Calculated properties

compound & case & functional & remark & result \\
\hline
isolated neutral H–Ru diatomic system & b = 0 trajectory on the lowest electronic state found, as a function of relative translational energy & scalar-relativistic Hartree-Fock & not checked against measurements & minimum interatomic separation R$_{min}$ in a collision at 1 eV 1.216 Å; minimum interatomic separation R$_{min}$ in a collision at 3 eV 1.109 Å; minimum interatomic separation R$_{min}$ in a collision at 10 eV 0.923 Å; minimum interatomic separation R$_{min}$ in a collision at 30 eV 0.724 Å; minimum interatomic separation R$_{min}$ in a collision at 100 eV 0.515 Å; minimum interatomic separation R$_{min}$ in a collision at 300 eV 0.3435 Å \\
isolated neutral O–Se diatomic system & b = 0 trajectory on the lowest electronic state found, as a function of relative translational energy & scalar-relativistic PBE0 & not checked against measurements & minimum interatomic separation R$_{min}$ in a collision at 1000 eV 0.4091 Å; minimum interatomic separation R$_{min}$ in a collision at 3000 eV 0.2636 Å \\